Within PBEsol, the Nb2AlC MAX phase (11-20) surface (#194) (6.2 Å film) is found to have a work function of 3.6 eV.
Within PBE, the (0001) surface of La3Sc (P63/mmc) (14.2 Å film) is found to have a work function of 3.3 eV.
the ZrTiNbN3 (010) surface (#44) (8.8 Å film) was studied in PBEsol, where its work function equals 2.7 eV.
The (11-20) surface of CoNiAs2 (P-3m1) (9.0 Å film) was studied in PBEsol, where its work function equals 5.0 eV.
The (111) surface of fluorite-type PtSn2 (Fm-3m) (7.6 Å film) was studied in LDA, where its work function equals 4.5 eV.
Within PBE, the PtCu2 (11-20) surface (#164) (5.4 Å film) is found to have a work function of 4.7 eV.
In the lab, TaSi2 (P6222) shows a work function of 4.71 eV (298 K). the hexagonal TaSi2 (0001) surface (4.4 Å film) was studied in PBE, where its work function equals 4.3 eV.
the BaMgSi (100) surface (#129) (11.5 Å film) was studied in r2SCAN+rVV10, where its work function equals 2.9 eV.
the VB (110) surface (#225) (9.1 Å film) was studied in PBE, where its work function equals 4.3 eV.
Within PBEsol, the ZrTiN (100) surface (#31) (6.3 Å film) is found to have a work function of 3.1 eV.
In experiments on Rh (fcc, Fm-3m), the work function is 4.75 eV (polycrystal). The (0001) surface of hcp Rh (P63/mmc) (6.5 Å film) was studied in rSCAN, where its work function equals 5.3 eV.
A slab cut parallel to the (101) plane of CaCo2As2 (about 11 Å thick (on the ordered crystal's own axes), with Sb for the outermost As) was studied in rVV10, where its work function equals 4.5 eV.